At the r2SCAN level, interstitial Mo in 3C-SiC [F-43m] (remark: this charge state isn't settled) shows a net atomic charge of Mo from Bader analysis, defect charge state +2 of 0.26 e.
At the r2SCAN level, Mo in an interstitial position (Mo_i) in wurtzite ZnO [P63mc, #186] (remark: this charge state isn't settled) shows a net atomic charge of Mo from Bader analysis, defect charge state +3 of 1.78 e and a net atomic charge of Mo from Bader analysis, defect charge state +2 of 1.52 e.
According to r2SCAN, Mo on Al's site in YAl3N4 [Cm] (an ordered alloy, on the 2a site with 4 N neighbours at a mean 1.95 Å) has a net atomic charge of Mo from Bader analysis, defect charge state +3 of 2.25 e, a net atomic charge of Mo from Bader analysis, defect charge state +2 of 2.01 e and a net atomic charge of Mo from Bader analysis, defect charge state +1 of 1.77 e.
At the r2SCAN level, B-site Mo (MoB) in BN [F-43m, #216] shows a net atomic charge of Mo from Bader analysis, defect charge state +2 of 2.12 e, a net atomic charge of Mo from Bader analysis, defect charge state +1 of 1.83 e, a net atomic charge of Mo from Bader analysis, defect charge state 0 of 1.48 e and a net atomic charge of Mo from Bader analysis, defect charge state -1 of 1.14 e.
According to r2SCAN+rVV10, Mo in an interstitial position (Mo_i) in monoclinic As2Se3 has a net atomic charge of Mo from Bader analysis, defect charge state +3 of 1.23 e, a net atomic charge of Mo from Bader analysis, defect charge state +2 of 1.10 e, a net atomic charge of Mo from Bader analysis, defect charge state +1 of 1.07 e, a net atomic charge of Mo from Bader analysis, defect charge state -1 of 1.02 e and a net atomic charge of Mo from Bader analysis, defect charge state -2 of 0.97 e.
According to r2SCAN, Mo in an interstitial position (Mo_i) in HfO2 [P42/nmc, #137] (remark: this charge state isn't settled) has a net atomic charge of Mo from Bader analysis, defect charge state 0 of 0.86 e.
At the r2SCAN level, Mo in an interstitial position (Mo_i) in cubic perovskite SrTiO3 (remark: this charge state isn't settled) shows a net atomic charge of Mo from Bader analysis, defect charge state +4 of 2.09 e.
At the r2SCAN level, Cu-site Mo (MoCu) in cuprite (Cu2O) shows a net atomic charge of Mo from Bader analysis, defect charge state +1 of 1.36 e, a net atomic charge of Mo from Bader analysis, defect charge state 0 of 1.21 e and a net atomic charge of Mo from Bader analysis, defect charge state -1 of 1.09 e.
At the r2SCAN+rVV10 level, Mo in an interstitial position (Mo_i) in zinc-blende GaSb shows a net atomic charge of Mo from Bader analysis, defect charge state +1 of 0.40 e and a net atomic charge of Mo from Bader analysis, defect charge state 0 of 0.28 e.
According to r2SCAN, Mo in an interstitial position (Mo_i) in cubic CdS [F-43m, #216] has a net atomic charge of Mo from Bader analysis, defect charge state +4 of 1.42 e, a net atomic charge of Mo from Bader analysis, defect charge state +3 of 1.37 e, a net atomic charge of Mo from Bader analysis, defect charge state +2 of 1.10 e and a net atomic charge of Mo from Bader analysis, defect charge state +1 of 0.73 e.
At the r2SCAN level, Mo in an interstitial position (Mo_i) in cubic AlAs shows a net atomic charge of Mo from Bader analysis, defect charge state +2 of 0.23 e, a net atomic charge of Mo from Bader analysis, defect charge state +1 of -0.12 e and a net atomic charge of Mo from Bader analysis, defect charge state 0 of -0.47 e.
According to r2SCAN, La-site Mo (MoLa) in hexagonal La2O3 [P-3m1, #164] has a net atomic charge of Mo from Bader analysis, defect charge state +3 of 2.79 e, a net atomic charge of Mo from Bader analysis, defect charge state +2 of 2.49 e, a net atomic charge of Mo from Bader analysis, defect charge state +1 of 2.16 e, a net atomic charge of Mo from Bader analysis, defect charge state -1 of 1.32 e, a net atomic charge of Mo from Bader analysis, defect charge state -2 of 0.93 e and a net atomic charge of Mo from Bader analysis, defect charge state -3 of 0.65 e.
According to r2SCAN, Be-site Mo (MoBe) in α-BeO (remark: this charge state isn't settled) has a net atomic charge of Mo from Bader analysis, defect charge state +1 of 1.74 e, a net atomic charge of Mo from Bader analysis, defect charge state 0 of 1.24 e and a net atomic charge of Mo from Bader analysis, defect charge state -4 of -1.31 e.
According to r2SCAN, Al-site Mo (MoAl) in cubic AlP has a net atomic charge of Mo from Bader analysis, defect charge state +1 of 1.09 e.
According to r2SCAN, Mo in an interstitial position (Mo_i) in anatase (TiO2) has a net atomic charge of Mo from Bader analysis, defect charge state +6 of 2.83 e, a net atomic charge of Mo from Bader analysis, defect charge state +5 of 2.52 e and a net atomic charge of Mo from Bader analysis, defect charge state +3 of 2.01 e.
At the r2SCAN level, Mo in an interstitial position (Mo_i) in Si2ON2 [Cmc21, #36] shows a net atomic charge of Mo from Bader analysis, defect charge state +3 of 1.76 e, a net atomic charge of Mo from Bader analysis, defect charge state +2 of 1.34 e, a net atomic charge of Mo from Bader analysis, defect charge state +1 of 0.88 e, a net atomic charge of Mo from Bader analysis, defect charge state 0 of 0.60 e, a net atomic charge of Mo from Bader analysis, defect charge state -1 of 0.27 e and a net atomic charge of Mo from Bader analysis, defect charge state -2 of -0.06 e.